Relaxed structures from a DFT study of Ga at the Σ17 (410)[001] symmetric tilt grain boundary in fcc Cu

They can include metastable forms and reference structures, such as a clean host or a free molecule. Learned potentials proposed many of the starting structures, and made any amorphous part.

A periodic cell (Cu161Ga), relaxed in r2SCAN with the first 27 atoms held:
162
Lattice="5.3635 -7.3714 0 5.3635 7.3714 0 0 0 23.923" pbc="T T T"
Cu 3.576 -4.219 0
Cu 7.151 -4.219 0
Cu 1.788 -2.368 0
Cu 5.363 -2.368 0
Cu 8.939 -2.368 0
Cu 3.576 -0.563 0
Cu 7.151 -0.563 0
Cu 5.363 3.152 0
Cu 5.363 6.808 0
Cu 5.363 -5.794 1.153
Cu 3.576 1.577 1.153
Cu 7.151 1.577 1.153
Cu 1.788 -0.205 1.53
Cu 5.363 -0.205 1.53
Cu 8.939 -0.205 1.53
Cu 3.576 -2.046 1.851
Cu 7.151 -2.046 1.851
Cu 5.363 5.325 1.851
Cu 3.576 -2.046 22.072
Cu 7.151 -2.046 22.072
Cu 5.363 5.325 22.072
Cu 1.788 -0.205 22.393
Cu 5.363 -0.205 22.393
Cu 8.939 -0.205 22.393
Cu 5.363 -5.794 22.77
Cu 3.576 1.577 22.77
Cu 7.151 1.577 22.77
Cu 5.364 -3.662 2.192
Cu 3.575 3.709 2.191
Cu 7.152 3.709 2.192
Cu 1.788 2.005 2.733
Cu 5.364 2.004 2.732
Cu 8.94 2.005 2.733
Cu 5.365 -7.18 3.203
Cu 3.577 0.189 3.201
Cu 7.152 0.19 3.201
Cu 1.79 -1.553 3.608
Cu 5.367 -1.555 3.609
Cu 8.942 -1.553 3.608
Cu 3.577 -3.255 4.02
Cu 7.155 -3.254 4.02
Cu 5.365 4.117 4.018
Cu 5.366 -4.972 4.433
Cu 3.579 2.399 4.431
Cu 7.153 2.4 4.431
Cu 1.793 0.646 4.889
Cu 5.367 0.645 4.887
Cu 8.94 0.646 4.889
Cu 3.58 -1.104 5.345
Cu 7.157 -1.104 5.345
Cu 5.369 6.269 5.346
Cu 5.368 -2.833 5.769
Cu 3.584 4.542 5.768
Cu 7.154 4.543 5.767
Cu 3.576 -4.555 6.176
Cu 7.161 -4.555 6.176
Cu 5.37 2.817 6.174
Cu 5.369 -6.284 6.598
Cu 3.585 1.09 6.601
Cu 7.153 1.089 6.602
Cu 1.797 -0.658 7.06
Cu 5.371 -0.66 7.054
Cu 8.946 -0.658 7.06
Cu 3.579 -2.412 7.509
Cu 7.164 -2.413 7.509
Cu 5.371 4.962 7.515
Cu 5.371 -4.127 7.92
Cu 3.593 3.246 7.926
Cu 7.15 3.246 7.926
Cu 1.811 1.537 8.338
Cu 5.372 1.538 8.341
Cu 8.931 1.537 8.338
Cu 5.373 7.162 8.749
Cu 3.588 -0.207 8.753
Cu 7.159 -0.209 8.753
Cu 1.798 -2.006 9.221
Cu 5.374 -2.005 9.203
Cu 8.948 -2.005 9.221
Cu 3.551 -3.705 9.747
Cu 7.195 -3.704 9.748
Cu 5.372 3.662 9.76
Ga 5.374 -5.291 10.13
Cu 3.603 2.032 10.106
Cu 7.143 2.032 10.105
Cu 1.811 0.183 10.44
Cu 5.375 0.193 10.429
Cu 8.938 0.183 10.44
Cu 3.605 -1.589 10.816
Cu 7.145 -1.589 10.817
Cu 5.375 5.791 10.813
Cu 3.595 4.222 11.946
Cu 5.374 -6.81 11.97
Cu 3.594 0.558 11.966
Cu 7.156 0.558 11.967
Cu 1.818 2.384 11.976
Cu 5.373 2.366 11.966
Cu 8.928 2.385 11.977
Cu 7.149 4.221 11.952
Cu 5.373 -3.13 12.117
Cu 3.562 -1.579 13.124
Cu 7.184 -1.579 13.124
Cu 5.373 5.791 13.119
Cu 1.799 0.207 13.497
Cu 5.373 0.194 13.499
Cu 8.947 0.206 13.498
Cu 5.372 -5.328 13.829
Cu 3.589 2.039 13.82
Cu 7.156 2.038 13.822
Cu 3.575 -3.713 14.173
Cu 7.167 -3.713 14.173
Cu 5.372 3.658 14.163
Cu 1.788 -2.004 14.714
Cu 5.372 -2.013 14.692
Cu 8.956 -2.005 14.714
Cu 3.583 -0.197 15.175
Cu 7.159 -0.197 15.175
Cu 5.372 7.179 15.173
Cu 1.798 1.548 15.583
Cu 5.371 1.545 15.581
Cu 8.944 1.548 15.584
Cu 5.37 -4.122 15.995
Cu 3.586 3.247 15.992
Cu 7.155 3.247 15.993
Cu 3.583 -2.405 16.405
Cu 7.158 -2.405 16.405
Cu 5.371 4.966 16.411
Cu 1.793 -0.65 16.866
Cu 5.369 -0.656 16.861
Cu 8.946 -0.65 16.865
Cu 5.369 -6.274 17.32
Cu 3.582 1.094 17.32
Cu 7.155 1.094 17.32
Cu 3.58 -4.548 17.744
Cu 7.158 -4.548 17.744
Cu 5.369 2.822 17.745
Cu 5.367 -2.827 18.151
Cu 3.579 4.545 18.151
Cu 7.156 4.545 18.151
Cu 3.58 -1.098 18.576
Cu 7.155 -1.098 18.575
Cu 5.367 6.275 18.576
Cu 5.367 0.648 19.031
Cu 1.791 0.65 19.032
Cu 8.942 0.65 19.032
Cu 5.366 -4.969 19.49
Cu 3.578 2.402 19.49
Cu 7.154 2.402 19.49
Cu 3.578 -3.251 19.902
Cu 7.153 -3.251 19.902
Cu 5.365 4.121 19.902
Cu 1.789 -1.551 20.312
Cu 5.366 -1.551 20.311
Cu 8.94 -1.551 20.312
Cu 5.364 -7.179 20.721
Cu 3.577 0.191 20.721
Cu 7.153 0.192 20.721
Cu 1.789 2.006 21.19
Cu 5.364 2.006 21.189
Cu 8.94 2.006 21.19
Cu 5.364 -3.661 21.73
Cu 3.576 3.71 21.729
Cu 7.152 3.711 21.729

A periodic cell (Cu161Ga), relaxed in r2SCAN with the first 27 atoms held:
162
Lattice="5.3635 -7.3714 0 5.3635 7.3714 0 0 0 23.923" pbc="T T T"
Cu 3.576 -4.219 0
Cu 7.151 -4.219 0
Cu 1.788 -2.368 0
Cu 5.363 -2.368 0
Cu 8.939 -2.368 0
Cu 3.576 -0.563 0
Cu 7.151 -0.563 0
Cu 5.363 3.152 0
Cu 5.363 6.808 0
Cu 5.363 -5.794 1.153
Cu 3.576 1.577 1.153
Cu 7.151 1.577 1.153
Cu 1.788 -0.205 1.53
Cu 5.363 -0.205 1.53
Cu 8.939 -0.205 1.53
Cu 3.576 -2.046 1.851
Cu 7.151 -2.046 1.851
Cu 5.363 5.325 1.851
Cu 3.576 -2.046 22.072
Cu 7.151 -2.046 22.072
Cu 5.363 5.325 22.072
Cu 1.788 -0.205 22.393
Cu 5.363 -0.205 22.393
Cu 8.939 -0.205 22.393
Cu 5.363 -5.794 22.77
Cu 3.576 1.577 22.77
Cu 7.151 1.577 22.77
Cu 5.363 -3.662 2.192
Cu 3.577 3.709 2.19
Cu 7.151 3.71 2.19
Cu 1.788 2.005 2.731
Cu 5.364 2.005 2.732
Cu 8.939 2.005 2.732
Cu 5.365 -7.181 3.203
Cu 3.576 0.191 3.201
Cu 7.152 0.191 3.201
Cu 1.79 -1.552 3.609
Cu 5.366 -1.553 3.608
Cu 8.943 -1.552 3.609
Cu 3.576 -3.254 4.018
Cu 7.155 -3.254 4.018
Cu 5.366 4.119 4.019
Cu 5.367 -4.97 4.429
Cu 3.579 2.402 4.429
Cu 7.153 2.402 4.43
Cu 1.792 0.648 4.888
Cu 5.366 0.648 4.887
Cu 8.941 0.649 4.888
Cu 3.581 -1.102 5.345
Cu 7.156 -1.102 5.344
Cu 5.369 6.271 5.349
Cu 5.37 -2.83 5.763
Cu 3.582 4.544 5.769
Cu 7.155 4.544 5.769
Cu 3.579 -4.551 6.172
Cu 7.16 -4.551 6.172
Cu 5.369 2.821 6.174
Cu 5.369 -6.276 6.598
Cu 3.585 1.093 6.598
Cu 7.153 1.093 6.599
Cu 1.799 -0.655 7.057
Cu 5.372 -0.66 7.056
Cu 8.943 -0.655 7.057
Cu 3.586 -2.412 7.509
Cu 7.159 -2.412 7.51
Cu 5.372 4.962 7.514
Cu 5.372 -4.123 7.918
Cu 3.588 3.245 7.924
Cu 7.156 3.246 7.923
Cu 1.802 1.548 8.331
Cu 5.372 1.544 8.34
Cu 8.94 1.548 8.331
Cu 3.592 -0.204 8.744
Cu 7.155 -0.204 8.744
Cu 5.373 7.169 8.735
Cu 1.802 -2.014 9.21
Cu 5.375 -2.018 9.218
Cu 8.947 -2.014 9.211
Cu 3.579 -3.714 9.749
Cu 7.169 -3.714 9.75
Cu 5.373 3.656 9.755
Cu 5.374 -5.32 10.076
Cu 3.59 2.039 10.1
Cu 7.157 2.04 10.1
Cu 1.814 0.199 10.406
Cu 5.375 0.194 10.423
Cu 8.936 0.2 10.406
Cu 3.588 -1.586 10.806
Cu 7.164 -1.585 10.806
Cu 5.375 5.784 10.799
Ga 5.375 -6.793 11.957
Cu 5.376 -3.132 11.982
Cu 3.591 0.558 11.958
Cu 7.159 0.56 11.957
Cu 1.812 2.391 11.959
Cu 5.371 2.366 11.959
Cu 8.936 2.391 11.958
Cu 3.594 4.216 11.955
Cu 7.152 4.214 11.958
Cu 3.578 -1.585 13.115
Cu 7.171 -1.585 13.115
Cu 5.374 5.78 13.119
Cu 1.81 0.204 13.512
Cu 5.374 0.195 13.492
Cu 8.936 0.204 13.513
Cu 5.372 -5.32 13.839
Cu 3.589 2.037 13.818
Cu 7.155 2.038 13.817
Cu 3.575 -3.715 14.17
Cu 7.168 -3.715 14.171
Cu 5.37 3.654 14.166
Cu 1.797 -2.013 14.712
Cu 5.372 -2.018 14.696
Cu 8.948 -2.013 14.712
Cu 3.589 -0.203 15.173
Cu 7.154 -0.204 15.175
Cu 5.372 7.171 15.185
Cu 1.801 1.548 15.59
Cu 5.371 1.542 15.58
Cu 8.94 1.548 15.59
Cu 5.37 -4.125 15.999
Cu 3.587 3.244 15.995
Cu 7.154 3.244 15.995
Cu 3.584 -2.411 16.409
Cu 7.157 -2.411 16.409
Cu 5.371 4.963 16.408
Cu 1.798 -0.653 16.865
Cu 5.369 -0.659 16.863
Cu 8.942 -0.653 16.865
Cu 5.369 -6.275 17.322
Cu 3.585 1.091 17.321
Cu 7.152 1.091 17.321
Cu 3.578 -4.55 17.749
Cu 7.159 -4.55 17.749
Cu 5.369 2.821 17.747
Cu 5.368 -2.83 18.156
Cu 3.581 4.545 18.152
Cu 7.155 4.544 18.151
Cu 3.58 -1.101 18.576
Cu 7.154 -1.1 18.576
Cu 5.368 6.274 18.574
Cu 1.792 0.649 19.032
Cu 5.367 0.647 19.033
Cu 8.941 0.649 19.033
Cu 5.365 -4.969 19.492
Cu 3.579 2.401 19.491
Cu 7.153 2.401 19.492
Cu 3.576 -3.252 19.904
Cu 7.155 -3.252 19.904
Cu 5.365 4.12 19.903
Cu 1.789 -1.551 20.312
Cu 5.365 -1.552 20.312
Cu 8.941 -1.551 20.312
Cu 5.364 -7.18 20.72
Cu 3.577 0.191 20.721
Cu 7.153 0.191 20.721
Cu 1.789 2.005 21.19
Cu 5.364 2.006 21.191
Cu 8.94 2.006 21.191
Cu 5.364 -3.661 21.729
Cu 3.576 3.71 21.73
Cu 7.151 3.711 21.731

A periodic cell (Cu162Ga), relaxed in r2SCAN with the first 27 atoms held:
163
Lattice="5.3635 -7.3714 0 5.3635 7.3714 0 0 0 23.923" pbc="T T T"
Cu 3.576 -4.219 0
Cu 7.151 -4.219 0
Cu 1.788 -2.368 0
Cu 5.363 -2.368 0
Cu 8.939 -2.368 0
Cu 3.576 -0.563 0
Cu 7.151 -0.563 0
Cu 5.363 3.152 0
Cu 5.363 6.808 0
Cu 5.363 -5.794 1.153
Cu 3.576 1.577 1.153
Cu 7.151 1.577 1.153
Cu 1.788 -0.205 1.53
Cu 5.363 -0.205 1.53
Cu 8.939 -0.205 1.53
Cu 3.576 -2.046 1.851
Cu 7.151 -2.046 1.851
Cu 5.363 5.325 1.851
Cu 3.576 -2.046 22.072
Cu 7.151 -2.046 22.072
Cu 5.363 5.325 22.072
Cu 1.788 -0.205 22.393
Cu 5.363 -0.205 22.393
Cu 8.939 -0.205 22.393
Cu 5.363 -5.794 22.77
Cu 3.576 1.577 22.77
Cu 7.151 1.577 22.77
Cu 5.364 -3.66 2.18
Cu 3.576 3.711 2.185
Cu 7.151 3.711 2.185
Cu 1.788 2.01 2.719
Cu 5.364 2.007 2.727
Cu 8.94 2.01 2.719
Cu 5.365 -7.179 3.191
Cu 3.579 0.189 3.198
Cu 7.15 0.189 3.197
Cu 1.795 -1.553 3.6
Cu 5.365 -1.554 3.602
Cu 8.936 -1.552 3.601
Cu 3.584 -3.254 4.009
Cu 7.147 -3.253 4.009
Cu 5.365 4.124 4.007
Cu 5.366 -4.967 4.415
Cu 3.574 2.403 4.413
Cu 7.157 2.403 4.414
Cu 5.366 0.643 4.883
Cu 1.79 0.652 4.867
Cu 8.942 0.653 4.867
Cu 3.588 -1.105 5.341
Cu 7.148 -1.104 5.341
Cu 5.368 6.274 5.318
Cu 3.565 4.542 5.749
Cu 7.173 4.542 5.749
Cu 5.369 -2.826 5.764
Cu 5.368 2.822 6.129
Cu 3.586 -4.546 6.161
Cu 7.151 -4.548 6.162
Cu 5.369 -6.267 6.576
Cu 3.574 1.089 6.576
Cu 7.163 1.091 6.576
Cu 1.789 -0.651 7.017
Cu 8.952 -0.65 7.016
Cu 5.371 -0.664 7.073
Cu 5.372 4.944 7.438
Cu 3.592 -2.408 7.525
Cu 7.15 -2.409 7.523
Cu 5.371 -4.107 7.926
Cu 3.583 3.237 7.895
Cu 7.158 3.238 7.896
Cu 1.791 1.544 8.312
Cu 8.951 1.545 8.31
Cu 5.369 1.573 8.257
Cu 3.555 -0.21 8.72
Cu 7.19 -0.21 8.72
Cu 5.373 7.18 8.709
Cu 1.721 -2.014 9.128
Cu 9.024 -2.012 9.121
Cu 5.376 -1.998 9.307
Cu 3.553 -3.739 9.722
Cu 7.193 -3.737 9.721
Cu 5.371 3.641 9.762
Cu 5.373 -5.342 10.075
Cu 3.589 2.018 10.078
Cu 7.155 2.019 10.076
Cu 5.374 0.312 10.263
Cu 1.778 0.221 10.402
Cu 8.97 0.226 10.399
Cu 3.347 -1.628 10.767
Cu 7.41 -1.628 10.769
Cu 5.368 5.809 10.798
Cu 5.376 -1.326 11.93
Cu 5.372 -6.792 11.963
Cu 3.632 0.485 11.953
Cu 7.118 0.487 11.954
Cu 1.935 2.283 11.961
Cu 5.375 2.291 11.96
Cu 8.81 2.287 11.96
Cu 3.722 4.155 11.989
Cu 7.025 4.158 11.966
Ga 5.375 -3.619 12.053
Cu 3.377 -1.645 13.149
Cu 5.374 5.801 13.125
Cu 7.373 -1.642 13.15
Cu 1.788 0.202 13.514
Cu 8.959 0.203 13.516
Cu 5.372 0.287 13.641
Cu 3.594 2.003 13.842
Cu 7.152 2 13.844
Cu 5.374 -5.392 13.884
Cu 3.556 -3.762 14.205
Cu 7.188 -3.759 14.204
Cu 5.372 3.631 14.163
Cu 5.373 -2.017 14.624
Cu 1.733 -2.031 14.785
Cu 9.012 -2.03 14.786
Cu 3.56 -0.226 15.201
Cu 7.183 -0.226 15.201
Cu 5.373 7.156 15.213
Cu 1.799 1.523 15.616
Cu 8.945 1.523 15.617
Cu 5.37 1.554 15.658
Cu 5.372 -4.125 16.006
Cu 3.584 3.223 16.024
Cu 7.157 3.223 16.025
Cu 3.591 -2.422 16.401
Cu 7.151 -2.422 16.402
Cu 5.371 4.932 16.474
Cu 1.79 -0.667 16.904
Cu 5.37 -0.678 16.853
Cu 8.95 -0.666 16.903
Cu 5.37 -6.282 17.344
Cu 3.577 1.076 17.346
Cu 7.16 1.077 17.347
Cu 3.585 -4.558 17.763
Cu 7.154 -4.559 17.762
Cu 5.368 2.812 17.789
Cu 5.368 -2.836 18.16
Cu 3.567 4.532 18.172
Cu 7.17 4.532 18.172
Cu 3.587 -1.113 18.584
Cu 7.149 -1.112 18.584
Cu 5.368 6.265 18.6
Cu 5.367 0.635 19.039
Cu 1.792 0.643 19.052
Cu 8.943 0.644 19.052
Cu 5.366 -4.974 19.506
Cu 3.575 2.395 19.508
Cu 7.157 2.395 19.508
Cu 3.583 -3.259 19.915
Cu 7.148 -3.258 19.914
Cu 5.366 4.118 19.916
Cu 1.794 -1.557 20.32
Cu 5.365 -1.558 20.32
Cu 8.936 -1.557 20.32
Cu 5.364 -7.185 20.731
Cu 3.579 0.186 20.726
Cu 7.151 0.186 20.726
Cu 1.788 2.006 21.202
Cu 5.365 2.003 21.195
Cu 8.94 2.006 21.202
Cu 5.364 -3.661 21.742
Cu 3.577 3.709 21.736
Cu 7.152 3.71 21.736

A slab (Cu162Ga), relaxed in r2SCAN with the first 27 atoms held:
163
Lattice="5.3635 -7.3714 0 5.3635 7.3714 0 0 0 35.94" pbc="T T F"
Cu 3.577 -2.036 16.774
Cu 7.152 -2.036 16.774
Cu 5.364 5.335 16.774
Cu 1.789 -0.191 17.088
Cu 5.364 -0.191 17.088
Cu 8.94 -0.191 17.088
Cu 5.364 -5.777 17.466
Cu 3.577 1.594 17.466
Cu 7.152 1.594 17.466
Cu 3.577 -4.198 18.611
Cu 7.152 -4.198 18.611
Cu 1.789 -2.352 18.621
Cu 5.364 -2.352 18.621
Cu 8.94 -2.352 18.621
Cu 3.577 -0.542 18.62
Cu 7.152 -0.542 18.62
Cu 5.364 3.173 18.611
Cu 5.364 6.829 18.62
Cu 5.364 -5.769 19.77
Cu 3.577 1.602 19.77
Cu 7.152 1.602 19.77
Cu 1.789 -0.186 20.148
Cu 5.364 -0.186 20.148
Cu 8.94 -0.186 20.148
Cu 3.577 -2.028 20.471
Cu 7.152 -2.028 20.471
Cu 5.364 5.343 20.471
Ga 5.372 -1.043 6.023
Cu 5.374 -6.641 6.469
Cu 3.601 0.686 6.456
Cu 7.149 0.684 6.454
Cu 1.815 2.404 6.848
Cu 5.376 2.406 6.85
Cu 8.935 2.404 6.847
Cu 5.375 -3.241 7.177
Cu 3.608 4.108 7.249
Cu 7.142 4.111 7.248
Cu 3.53 -1.539 7.596
Cu 7.221 -1.541 7.593
Cu 5.374 5.856 7.622
Cu 1.788 0.2 8.036
Cu 8.96 0.199 8.036
Cu 5.377 0.259 8.147
Cu 5.373 -5.378 8.517
Cu 3.576 1.976 8.534
Cu 7.176 1.978 8.533
Cu 3.592 -3.645 8.939
Cu 7.156 -3.645 8.937
Cu 5.376 3.718 8.95
Cu 1.791 -1.925 9.369
Cu 5.375 -1.924 9.365
Cu 8.959 -1.926 9.367
Cu 3.575 -0.203 9.803
Cu 7.174 -0.204 9.805
Cu 5.374 7.176 9.809
Cu 1.791 1.533 10.248
Cu 8.957 1.532 10.248
Cu 5.374 1.55 10.277
Cu 5.373 -4.101 10.672
Cu 3.58 3.271 10.683
Cu 7.167 3.268 10.683
Cu 3.584 -2.371 11.107
Cu 7.161 -2.371 11.108
Cu 5.374 4.995 11.118
Cu 1.794 -0.638 11.545
Cu 5.371 -0.636 11.547
Cu 8.951 -0.64 11.543
Cu 5.371 -6.269 11.994
Cu 3.578 1.099 11.988
Cu 7.163 1.098 11.988
Cu 3.585 -4.54 12.423
Cu 7.156 -4.539 12.422
Cu 5.371 2.836 12.434
Cu 5.37 -2.812 12.838
Cu 3.579 4.556 12.845
Cu 7.161 4.558 12.848
Cu 3.58 -1.08 13.274
Cu 7.159 -1.081 13.274
Cu 5.368 6.291 13.271
Cu 1.792 0.663 13.718
Cu 5.368 0.664 13.72
Cu 8.944 0.663 13.718
Cu 5.368 -4.959 14.174
Cu 3.579 2.41 14.17
Cu 7.157 2.41 14.17
Cu 3.584 -3.24 14.592
Cu 7.151 -3.24 14.591
Cu 5.367 4.134 14.595
Cu 1.792 -1.539 15.008
Cu 5.367 -1.537 15.003
Cu 8.942 -1.538 15.009
Cu 5.367 -7.166 15.417
Cu 3.578 0.206 15.418
Cu 7.154 0.206 15.418
Cu 1.79 2.018 15.879
Cu 5.366 2.02 15.882
Cu 8.941 2.018 15.879
Cu 5.365 -3.648 16.424
Cu 3.576 3.722 16.416
Cu 7.154 3.722 16.416
Cu 5.364 -3.642 20.82
Cu 3.578 3.73 20.82
Cu 7.152 3.73 20.821
Cu 1.79 2.025 21.354
Cu 5.365 2.024 21.356
Cu 8.94 2.025 21.354
Cu 5.365 -7.158 21.819
Cu 3.578 0.213 21.818
Cu 7.152 0.213 21.818
Cu 1.789 -1.532 22.235
Cu 5.365 -1.533 22.235
Cu 8.94 -1.532 22.235
Cu 3.577 -3.235 22.647
Cu 7.153 -3.234 22.647
Cu 5.365 4.138 22.649
Cu 5.366 -4.951 23.061
Cu 3.578 2.42 23.063
Cu 7.153 2.421 23.063
Cu 1.792 0.673 23.513
Cu 5.367 0.672 23.514
Cu 8.942 0.673 23.513
Cu 3.58 -1.073 23.966
Cu 7.155 -1.073 23.966
Cu 5.368 6.299 23.966
Cu 5.369 -2.805 24.402
Cu 3.581 4.567 24.403
Cu 7.158 4.566 24.402
Cu 3.583 -4.526 24.814
Cu 7.158 -4.526 24.815
Cu 5.37 2.845 24.815
Cu 5.371 -6.253 25.24
Cu 3.583 1.117 25.242
Cu 7.158 1.118 25.241
Cu 1.796 -0.625 25.69
Cu 5.371 -0.625 25.691
Cu 8.946 -0.625 25.69
Cu 3.584 -2.361 26.14
Cu 7.158 -2.361 26.139
Cu 5.371 5.01 26.138
Cu 5.371 -4.08 26.572
Cu 3.583 3.291 26.572
Cu 7.16 3.291 26.572
Cu 1.795 1.573 26.98
Cu 5.371 1.573 26.98
Cu 8.946 1.574 26.979
Cu 3.583 -0.178 27.396
Cu 7.158 -0.178 27.395
Cu 5.371 7.193 27.395
Cu 1.796 -1.971 27.901
Cu 5.37 -1.971 27.902
Cu 8.946 -1.971 27.901
Cu 3.583 -3.68 28.322
Cu 7.159 -3.68 28.322
Cu 5.371 3.692 28.32
Cu 5.37 -5.404 28.677
Cu 3.583 1.968 28.678
Cu 7.158 1.967 28.678
Cu 1.796 0.254 29.066
Cu 5.371 0.254 29.067
Cu 8.947 0.254 29.065
Cu 3.583 -1.433 29.455
Cu 7.157 -1.432 29.454
Cu 5.371 5.938 29.452

A slab (Cu161Ga), relaxed in r2SCAN with the first 27 atoms held:
162
Lattice="5.3635 -7.3714 0 5.3635 7.3714 0 0 0 35.94" pbc="T T F"
Cu 3.577 -2.036 16.774
Cu 7.152 -2.036 16.774
Cu 5.364 5.335 16.774
Cu 1.789 -0.191 17.088
Cu 5.364 -0.191 17.088
Cu 8.94 -0.191 17.088
Cu 5.364 -5.777 17.466
Cu 3.577 1.594 17.466
Cu 7.152 1.594 17.466
Cu 3.577 -4.198 18.611
Cu 7.152 -4.198 18.611
Cu 1.789 -2.352 18.621
Cu 5.364 -2.352 18.621
Cu 8.94 -2.352 18.621
Cu 3.577 -0.542 18.62
Cu 7.152 -0.542 18.62
Cu 5.364 3.173 18.611
Cu 5.364 6.829 18.62
Cu 5.364 -5.769 19.77
Cu 3.577 1.602 19.77
Cu 7.152 1.602 19.77
Cu 1.789 -0.186 20.148
Cu 5.364 -0.186 20.148
Cu 8.94 -0.186 20.148
Cu 3.577 -2.028 20.471
Cu 7.152 -2.028 20.471
Cu 5.364 5.343 20.471
Cu 5.374 -6.651 6.475
Cu 3.587 0.72 6.476
Cu 7.163 0.721 6.474
Cu 1.799 2.409 6.863
Cu 5.375 2.409 6.863
Cu 8.95 2.409 6.862
Cu 5.374 -3.243 7.257
Cu 3.586 4.128 7.257
Cu 7.162 4.129 7.257
Cu 3.587 -1.517 7.619
Cu 7.163 -1.517 7.619
Cu 5.374 5.854 7.619
Cu 1.798 0.188 8.034
Cu 5.375 0.189 8.034
Cu 8.949 0.189 8.034
Cu 5.374 -5.395 8.532
Cu 3.586 1.977 8.532
Cu 7.162 1.976 8.531
Cu 3.587 -3.641 8.948
Cu 7.162 -3.641 8.949
Cu 5.375 3.73 8.948
Cu 1.8 -1.917 9.368
Cu 5.376 -1.917 9.368
Cu 8.951 -1.917 9.368
Cu 3.587 -0.196 9.807
Cu 7.162 -0.196 9.808
Cu 5.374 7.175 9.807
Cu 1.798 1.533 10.247
Cu 5.375 1.533 10.246
Cu 8.949 1.533 10.247
Cu 5.374 -4.102 10.68
Cu 3.587 3.269 10.68
Cu 7.163 3.27 10.68
Cu 3.586 -2.37 11.111
Cu 7.162 -2.37 11.112
Cu 5.374 5.002 11.111
Cu 1.797 -0.636 11.544
Cu 5.372 -0.637 11.545
Cu 8.948 -0.637 11.545
Cu 5.37 -6.271 11.991
Cu 3.583 1.101 11.991
Cu 7.159 1.101 11.992
Cu 3.582 -4.54 12.423
Cu 7.158 -4.54 12.422
Cu 5.371 2.831 12.422
Cu 5.369 -2.813 12.843
Cu 3.582 4.559 12.843
Cu 7.158 4.559 12.843
Cu 3.58 -1.081 13.274
Cu 7.156 -1.081 13.274
Cu 5.37 6.29 13.275
Cu 1.792 0.662 13.716
Cu 5.367 0.662 13.717
Cu 8.943 0.662 13.718
Cu 5.367 -4.96 14.173
Cu 3.58 2.411 14.172
Cu 7.155 2.411 14.173
Cu 3.579 -3.24 14.592
Cu 7.154 -3.24 14.59
Cu 5.367 4.131 14.592
Cu 1.791 -1.539 15.01
Cu 5.367 -1.538 15.007
Cu 8.942 -1.538 15.007
Cu 5.366 -7.165 15.417
Cu 3.578 0.206 15.417
Cu 7.154 0.206 15.416
Cu 1.79 2.018 15.877
Cu 5.365 2.017 15.878
Cu 8.941 2.018 15.879
Cu 5.365 -3.649 16.42
Cu 3.577 3.722 16.42
Cu 7.153 3.722 16.419
Cu 5.365 -3.642 20.821
Cu 3.576 3.729 20.82
Cu 7.152 3.732 20.817
Cu 1.79 2.024 21.355
Cu 5.364 2.022 21.358
Cu 8.941 2.022 21.358
Cu 5.364 -7.159 21.82
Cu 3.577 0.212 21.819
Cu 7.153 0.212 21.821
Cu 1.789 -1.532 22.238
Cu 5.366 -1.532 22.235
Cu 8.94 -1.532 22.234
Cu 3.581 -3.235 22.649
Cu 7.153 -3.234 22.648
Cu 5.362 4.136 22.65
Cu 5.367 -4.952 23.061
Cu 3.576 2.419 23.062
Cu 7.153 2.426 23.051
Cu 1.791 0.672 23.513
Cu 5.365 0.668 23.518
Cu 8.943 0.668 23.519
Cu 3.58 -1.075 23.969
Cu 7.155 -1.076 23.973
Cu 5.366 6.297 23.97
Cu 5.371 -2.807 24.405
Cu 3.577 4.564 24.405
Cu 7.157 4.562 24.398
Cu 3.585 -4.53 24.816
Cu 7.156 -4.526 24.818
Cu 5.365 2.843 24.815
Cu 5.371 -6.256 25.242
Cu 3.58 1.115 25.241
Cu 7.157 1.129 25.22
Cu 1.795 -0.627 25.691
Cu 5.368 -0.63 25.7
Cu 8.947 -0.632 25.7
Cu 3.58 -2.367 26.137
Cu 5.375 5.004 26.137
Cu 7.158 -2.366 26.158
Cu 5.37 -4.087 26.577
Cu 3.583 3.285 26.578
Cu 7.159 3.286 26.567
Cu 1.793 1.573 26.982
Cu 5.371 1.567 26.982
Cu 8.947 1.567 26.982
Cu 3.584 -0.178 27.4
Cu 7.159 -0.163 27.364
Cu 5.369 7.192 27.4
Cu 1.795 -1.97 27.895
Cu 5.356 -1.98 27.909
Cu 8.961 -1.983 27.911
Cu 3.573 -3.684 28.322
Cu 7.157 -3.689 28.348
Cu 5.382 3.686 28.322
Cu 5.362 -5.406 28.682
Cu 3.589 1.967 28.683
Cu 7.16 1.968 28.677
Cu 5.378 0.247 29.079
Cu 8.94 0.246 29.08
Cu 1.794 0.265 29.069
Ga 7.159 -1.464 29.535
Cu 3.564 -1.428 29.461
Cu 5.389 5.943 29.461
